First-principles data

compound	space group	case	theory	CBM effective mass [m_e]
Ge₂SiN₄	Pm, No. 6	under biaxial strain of +3% in the (001) plane, other dimensions fixed	PBE+D3(BJ)	0.31